First-principles data

| Compound | System | Theory | Remark | Result |
|---|---|---|---|---|
| hydroxylated monoclinic ZrO2(001), with 7.5 bridging OH per nm² | surface Zr atom (bonded to 7 O; 1.5 Å below the surface's top heavy atom; one of 4 alike) | r²SCAN ΔSCF on r²SCAN+rVV10 geometries | its lab check passed, but had no case like this; its calibration, in a metal, may not carry over; less sure for a transition metal in a compound | binding energy Eb of the zirconium 3d5/2 level with respect to the vacuum level on a scale anchored to one measured peak 186.75 eV |
| amorphous SiO2 with 4.1 OH groups/nm² | Zr atom (in C4H12N2Zr; bonded to 2 N, and to 2 O of the surface) of the adsorbed product of the step O-H* + O-Zr(NMe2)3* → (O)2Zr(NMe2)2* + HNMe2 (earlier: Zr(NMe2)4 binds at O-H and loses NMe2 as HNMe2), coverage 0.69 per nm² | HSE06 ΔSCF on r²SCAN+rVV10 geometries | its lab check passed, but had no case like this; one small patch, and a learned potential made the glass; the surface is metastable, as it has a lower form; its calibration, in a metal, may not carry over; the product may have lower forms; less sure for a transition metal in a compound | Zr 3d5/2 XPS binding energy referred to the vacuum level of the surface before adsorption and calibrated to a single measured peak 186.78 eV |
| amorphous InGaZnO4 with 6.9 OH groups/nm² | Zr atom (in C8H25N4Zr; bonded to 4 N, and to 2 O of the surface) of reacted Zr(NMe2)4 (turned into C8H25N4Zr (with H from the slab, on Ga and O)), coverage 0.86 per nm² | HSE06 ΔSCF on r²SCAN+rVV10 geometries | its lab check passed, but had no case like this; one small patch, and a learned potential made the glass; the surface is metastable, as it has a lower form; its calibration, in a metal, may not carry over; other products may be lower; less sure for a transition metal in a compound | Zr 3d5/2 XPS binding energy referred to the vacuum level of the surface before adsorption and calibrated to a single measured peak 185.63 eV |